Au1 Cd1 Ni1 Sr1 in R3m, biaxially strained by +3% in the (112̄0) plane / PBEsol (remark: without LO-TO splitting) / top zone-centre optical mode 204 cm⁻¹
Mg2SnS3O in Cm, +3.6% shear strain between [001] and [010] / r²SCAN (remark: without LO-TO splitting) / top zone-centre optical mode 571 cm⁻¹
TiPtRhZn in I-4m2 / MACE-MPA-0 (machine-learned potential) (remark: without LO-TO splitting) / top zone-centre optical mode 234 cm⁻¹
A15 Nb₃Ir, biaxially strained by +0.5% in the (001) plane / MACE-MPA-0 (machine-learned potential) (remark: without LO-TO splitting) / top zone-centre optical mode 237 cm⁻¹
Mg1 Ni2 Zr1 in Fm3̄m, shear strain of +0.75% between the [001] and [110] directions / vdW-DF2 (remark: without LO-TO splitting) / top zone-centre optical mode 297 cm⁻¹
MgHg2ZnTe4 in P3m1, +3.38% shear strain between [11-20] and [0001] / HSE06 (remark: without LO-TO splitting) / top zone-centre optical mode 261 cm⁻¹
Ta3Ru in Fm-3m / PET-OMAD-S (machine-learned potential) (remark: without LO-TO splitting) / top zone-centre optical mode 195 cm⁻¹
Ti in P6/mmm, -1.5% uniaxial strain along [0001] / HSEsol (remark: without LO-TO splitting) / top zone-centre optical mode 260 cm⁻¹
Bi2S3 in R-3c, +0.8% uniaxial strain along [0001] / PBEsol (remark: without LO-TO splitting) / top zone-centre optical mode 284 cm⁻¹
Mo3 Ru1 in Immm / HSE06 (remark: without LO-TO splitting) / top zone-centre optical mode 240 cm⁻¹
Ge1 S2 in P2₁/c / rVV10 (remark: without LO-TO splitting) / top zone-centre optical mode 398 cm⁻¹
ordered Cd₀.₂Hg₀.₈S₀.₆Te₀.₄ in R3m / N12 (remark: without LO-TO splitting) / top zone-centre optical mode 267 cm⁻¹